PBEsol ΔSCF on r²SCAN geometries predicts that a Hf–Mg defect pair (HfAl–MgAl) in AlN (charge 0, atom: Mg with 4 N at 1.99 to 2.07 Å, part of the defect) (remark: such values missed their lab check, which had only other elements; the frozen core may make Mg's shifts 10 to 20% too large) has a Mg 2p BE shift referenced to the magnesium-on-aluminum defect with charge -1 of 0.57 eV.
r²SCAN ΔSCF predicts that Mg on Si's site next to interstitial O in 4H-SiC in P63mc (4H polytype, charge -2, on the Si site with 4 C at 1.88 to 1.89 Å and the C site with 4 Si at 1.88 to 1.90 Å, atom: Mg with 1 O at 1.89 Å and 4 C at 2.06 to 2.18 Å, part of the defect) (remark: such values missed their lab check, which had only other elements; the frozen core may make Mg's shifts 10 to 20% too large) has a Mg 2p BE shift referenced to the magnesium-on-silicon defect with charge -2 of 0.23 eV, a Mg 2p initial-state CLS vs. Mg_Si (q = -2) of 0.16 eV and a core-hole screening contribution to the Mg 2p binding-energy shift with respect to substitutional Mg_Si with charge -2 of 0.07 eV.